Computed values

Compound & System & Functional & Remark & Result \\
\hline
(110)-oriented silicon in which every top surface atom carries one H atom & etch step F2(g) → F (on a further H) + F (on a further Si), with the surface's Si-H parted, which frees HF (the first reaction of F2 near the Si-H end group's bond of (*Si)(*SiH)2SiH), simulation box with 1.25 nm² in-plane area & RPBE//r2SCAN+rVV10 & not checked against measurements & E(product) − E(separated reactants) -6.34 eV \\
reaction Ru(tmm)(CO)3* + O* → Ru(CO)3* + CH2C(CH2)CH2O* on Ru(10-11) & tmm: trimethylenemethane & rev-vdW-DF2 & this method puts whole depositions too far uphill; a ligand is bound by another atom than usual & reaction energy with each species adsorbed separately 0.47 eV \\
the reaction SiFI2* → SiI2* + F* on Mo/Si-terminated tetragonal MoSi2(110) & - & rev-vdW-DF2 & not checked against measurements & reaction energy with each species adsorbed separately 0.71 eV \\
reaction Al(hfac)I* → AlI* + hfac* on Al/Cu-terminated η2-CuAl(001) (axes b < c < a) & hfac: hexafluoroacetylacetonate & optB88-vdW//rev-vdW-DF2 & this method puts whole depositions too far uphill & reaction energy with each species adsorbed separately 0.83 eV \\
bare GaSb(110) & etch step (*F)2GaF2 → the surface without it + GaF3(g) (GaF3 leaving; once the site has reacted with 3 F2), 1.58 nm² cell & RPBE//r2SCAN+rVV10 & not checked against measurements; other bonds change too & reaction energy to the separated products 0.92 eV \\
HCOOH(ads) → HCO(ads) + OH(ads) on Cl-covered Rh(211), initial Cl coverage 5.6 atoms nm⁻² & slab area 1.07 × 10⁻¹⁴ cm² per cell & r2SCAN+rVV10//rev-vdW-DF2 & not checked against measurements; the slab's lower magnetic state isn't used & reaction energy with each species adsorbed separately 0.24 eV \\
H atom transfer from adsorbed CH$_{3}$CCH$_{3}$ to the Al-terminated NiAl(100) surface, leaving CH$_{3}$CCH$_{2}$* & - & r2SCAN+rVV10//rev-vdW-DF2 & not checked against measurements & reaction energy with each species adsorbed separately -0.38 eV \\
InF$_{3}$ (01-12) & ligand transfer F* + SiCl4 → Cl* + SiFCl3, which hands Cl to a top In atom (originally bonded to 6 F; already with 1 Cl in place of as many F), periodic surface cell, 1.17 nm² in area & r2SCAN+rVV10 & not checked against measurements; other bonds change too & ΔE$_{rxn}$ (separated reactants → adsorbed products, before desorption) -0.94 eV \\
CHCHC(ads) → CCHC(ads) + H(ads) on HfSi(210) (Si termination, b < c < a setting) & - & RPBE//rev-vdW-DF2 & not checked against measurements & reaction energy with each species adsorbed separately 0.65 eV \\
the reaction Al(dmap)(CH3)2* → Al(CH3)2* + dmap* on Al/Cu-terminated θ-CuAl2(101) & dmap: 1-dimethylamino-2-propoxide & r2SCAN+rVV10//rev-vdW-DF2 & this method puts whole depositions too far uphill & reaction energy with each species adsorbed separately 0.26 eV \\
the reaction PF2* → PF* + F* on Pt(111) & - & r2SCAN+rVV10//rev-vdW-DF2 & not checked against measurements & reaction energy with each species adsorbed separately 0.87 eV \\
silanol-terminated alpha-cristobalite SiO$_{2}$ (101) surface, 4.9 OH nm⁻², all single silanols & etch step (*CH2)2(*O)SiF + HF(g) + NH3(g) → (*CH2)(*O)SiF2 + *CH3 + NH3(g) (HF breaking the Si-C back bond, with NH3 as the proton's relay; CH2 in place of two of the site's O neighbours), periodic surface cell, 1.63 nm² in area & HSE06-D3(BJ)//r2SCAN+rVV10 & not checked against measurements & reaction energy ΔE = E(separated products) − E(separated reactants) -0.84 eV; ΔE$_{rxn}$ (separated reactants → adsorbed products, before desorption) -1.03 eV; product desorption energy 0.19 eV \\
conversion of one adsorbed N$_{2}$H$_{4}$ to 2 adsorbed NH$_{2}$ species on the molybdenum (110) surface precovered by N(CH$_{3}$)$_{2}$ at an areal density of 4.5 per nm² & slab area 1.12 × 10⁻¹⁴ cm² per cell & RPBE//rev-vdW-DF2 & not checked against measurements; the layer rearranges into a higher form than its reference, and a lower one may exist & reaction energy with each species adsorbed separately -2.25 eV \\
the reaction CH3C(CH2)CH3* → CH3C(CH2)CH2* + H* on Hf/N-terminated HfN(100) & - & optB88-vdW//rev-vdW-DF2 & not checked against measurements & reaction energy with each species adsorbed separately -0.73 eV \\
Al(CH3)3* + RuF5* → Al(CH3)3F* + RuF4* on RuAl(110) (Al/Ru termination) & - & r2SCAN+rVV10//rev-vdW-DF2 & this method puts whole depositions too far uphill; a bond is so stretched that an adsorbate may be little more than its pieces; the energy of spin polarization is rev-vdW-DF2's; the slab's lower magnetic state isn't used & reaction energy with each species adsorbed separately -0.80 eV \\
non-crystalline Hf$_{2}$Si$_{2}$O$_{5}$N$_{2}$ & reaction Hf-O + H2 → Hf-H + H-O of one molecule with one Hf-O bond, mean value for 3 representative bonds & rev-vdW-DF2 on r2SCAN+rVV10 geometries & the same calculation in r2SCAN+rVV10 missed its lab check on reaction energies; a learned potential made the glass; the search is unsure in glasses with a metal; at some sites the attacked bond doesn't fully break; at some sites the search may have missed a lower form & energy change on reaction, starting from the free gas and the gas-free glass (negative when favoured) 1.76 eV \\
CHCHCCHCH(a) → CHCHCCH(a) + CH(a) on the iridium (100) surface & - & RPBE//rev-vdW-DF2 & not checked against measurements & reaction energy with each species adsorbed separately -0.14 eV \\
non-crystalline La$_{2}$Si$_{2}$O$_{7}$ & reaction Si-O + H2 → Si-H + H-O of one molecule with one Si-O bond, one reaction site chosen for a low transition state: 1.59 Å bond, attacked Si 4-fold coordinated by O, leaving O linked to 1 Si and 2 La, making angles of 94° and 114° with the bond & rev-vdW-DF2 on r2SCAN+rVV10 geometries & the same calculation in r2SCAN+rVV10 missed its lab check on reaction energies; a learned potential made the glass; other bonds change too; the search is unsure in glasses with a metal; the attacked bond doesn't fully break & energy change on reaction, starting from the free gas and the gas-free glass (negative when favoured) 0.97 eV \\
(110)-oriented germanium in which every top surface atom carries one H atom & etch step (*Ge)(*GeH)2Ge(NH2) + HCl(g) → (*Ge)(*GeH)GeCl(NH2) + *GeH2 (HCl breaking the Ge-Ge chain bond), simulation box with 1.36 nm² in-plane area & rev-vdW-DF2//r2SCAN+rVV10 & not checked against measurements & E(product) − E(separated reactants) 0.80 eV \\
*Si$_{3}$H$_{8}$ decomposition to *SiH$_{3}$SiH$_{2}$ + *SiH$_{3}$ over the Si-terminated (111) facet of NiSi$_{2}$ already covered by 8.7 Cl adatoms per nm² & slab area 1.15 × 10⁻¹⁴ cm² per cell & optB88-vdW//rev-vdW-DF2 & not checked against measurements; the surface itself rearranges; the layer rearranges into a higher form than its reference, and a lower one may exist; an adsorbed state may be short-lived & reaction energy with each species adsorbed separately 1.43 eV \\
the reaction C6H6* → cyclo[CCHCHCHCHCH]* + H* on Si-terminated tetragonal WSi2(112) precovered with 14.5 Si per nm² & 1.24 nm² cell & r2SCAN+rVV10//rev-vdW-DF2 & not checked against measurements; the layer rearranges into a lower form than its reference; an adsorbed state may be short-lived; the surface itself rearranges; the search may have missed a lower arrangement of the layer & reaction energy with each species adsorbed separately -0.64 eV \\
glassy phosphosilicate network of composition Si$_{32}$P$_{4}$O$_{74}$ with 0.125 P atoms per Si & reaction P-O + HBr → P-Br + H-O of one molecule with one P-O bond, attack on P in one PO4 unit, breaking a representative 1.56 Å bond to the O that bridges 1 P and 1 Si at 127° & r2SCAN+rVV10 & this method missed its lab check on reaction energies; the glass is a bond-switching model & energy change on reaction, starting from the free gas and the gas-free glass (negative when favoured) 0.66 eV \\
CH$_{3}$CCCCH$_{2}$* → CH$_{3}$CC* + CH$_{2}$C* on the Al/Rh-terminated RhAl(110) surface with 15.8 preadsorbed Al atoms/nm² & slab area 1.01 × 10⁻¹⁴ cm² per cell & RPBE//rev-vdW-DF2 & not checked against measurements; the surface itself rearranges & reaction energy with each species adsorbed separately 0.68 eV \\
non-crystalline HfO$_{2}$ & reaction Hf-O + H2S → Hf-SH + H-O of one molecule with one Hf-O bond, lowest value found among bonds of this type & rev-vdW-DF2 on r2SCAN+rVV10 geometries & the same calculation in r2SCAN+rVV10 missed its lab check on reaction energies; a learned potential made the glass; the search is unsure in glasses with a metal; the attacked bond doesn't fully break & energy change on reaction, starting from the free gas and the gas-free glass (negative when favoured) 0.22 eV \\
Si(110) (rest of the surface covered with H) & reaction SnCl3* + H* → SnCl2* + HCl(g) (elimination from an adsorbed fragment; the group's Cl leaves with the other site's H, and its Sn atom bonds to that site) at two bonded surface atoms (Ge-SnCl3 and Ge-H), simulation box cross-sectional area: 1.25 nm2 & r2SCAN+rVV10 & not checked against measurements & reaction energy to the separated products 2.11 eV; ΔE to the adsorbed products (before desorption) 1.96 eV; desorption energy of the gas-phase product 0.15 eV \\
reaction TiCp2* → Ti(cyclo[CCHCHCHCH])(Cp)* + H* on Si-terminated C49-TiSi2(021) (axes a < c < b) & - & r2SCAN+rVV10//rev-vdW-DF2 & this method puts whole depositions too far uphill; the surface itself rearranges & reaction energy with each species adsorbed separately -1.15 eV \\
the reaction CHCCHCHCHC* → CHCHCHC* + CHC* on Ni/Si-terminated NiSi(010) (axes b < a < c) & - & optB88-vdW//rev-vdW-DF2 & not checked against measurements; the surface itself rearranges & reaction energy with each species adsorbed separately 0.62 eV \\
amorphous Ta$_{2}$O$_{5}$ with an areal OH density of 4.7 groups/nm² & reaction O-Zr(NEtMe)3* + H2O → O-Zr(NEtMe)2(OH)* + HNEtMe (co-reactant's ligand exchange; following O-H* + Zr(NEtMe)4 → O-Zr(NEtMe)3* + HNEtMe; the grafted Zr is bonded to one O and one OH of the surface), slab model with a 1.27 nm² lateral cell & RPBE//r2SCAN+rVV10 & not checked against measurements; one patch of a glass that a learned potential made; other bonds change too & net reaction energy including product desorption, from separated reactants to separated products -1.02 eV; ΔE$_{rxn}$ from the separated reactants to the adsorbed products, prior to desorption -0.80 eV; desorption energy of the gaseous product -0.22 eV \\
transfer of one hydrogen atom from Si$_{3}$H$_{8}$* to the surface, leaving SiH$_{3}$SiH$_{2}$SiH$_{2}$*, on Cl-modified CoSi(100) (Co/Si-terminated, 8.5 preadsorbed Cl/nm²) & slab area 1.17 × 10⁻¹⁴ cm² per cell & optB88-vdW//rev-vdW-DF2 & not checked against measurements; the surface itself rearranges; it may split as it lands; the layer rearranges into a higher form than its reference, and a lower one may exist & reaction energy with each species adsorbed separately 0.91 eV \\
reaction Ni(Me-amd)* + H* → Ni* + HMe-amd* on Al-terminated Ni2Al3(10-11) & HMe-amd: N,N'-dimethylacetamidine, Me-amd: N,N'-dimethylacetamidinate & r2SCAN+rVV10//rev-vdW-DF2 & this method puts whole depositions too far uphill & reaction energy with each species adsorbed separately 0.41 eV \\
the reaction Zr(Cp)* → Zr(cyclo[CCHCHCHCH])* + H* on Al-terminated D023-ZrAl3(110) & - & rev-vdW-DF2 & this method puts whole depositions too far uphill & reaction energy with each species adsorbed separately 0.56 eV \\
SiH$_{3}$SiH$_{2}$SiH$_{2}$(a) → SiH$_{2}$SiH$_{2}$(a) + SiH$_{3}$(a), CoSi$_{2}$(110), Co/Si termination & - & r2SCAN+rVV10//rev-vdW-DF2 & not checked against measurements; a bond is so stretched that an adsorbate may be little more than its pieces & reaction energy with each species adsorbed separately -1.08 eV \\